DFT results

formula  space group  case  method  remark  separation of the neighboring ruthenium atoms pulled apart most under tensile loading to 0% strain [angstrom]  separation of the neighboring ruthenium atoms pulled apart most under tensile loading to 1% strain [angstrom]  separation of the neighboring ruthenium atoms pulled apart most under tensile loading to 2.5% strain [angstrom]  separation of the neighboring ruthenium atoms pulled apart most under tensile loading to 5% strain [angstrom]  separation of the neighboring ruthenium atoms pulled apart most under tensile loading to 7.5% strain [angstrom]  separation of the neighboring ruthenium atoms pulled apart most under tensile loading to 8.8% strain [angstrom]
Ru  P63/mmc, #194  ordered Ag-for-Ru substitution (1 per 16 Ru sites), charge-neutral Ru15Ag cell with P-6m2 symmetry, under [0001] uniaxial tensile stress, remaining stresses zero  r²SCAN  run without spin, though a magnetic state lies lower at the highest stress  2.651  2.666  2.690  2.738  2.816  2.872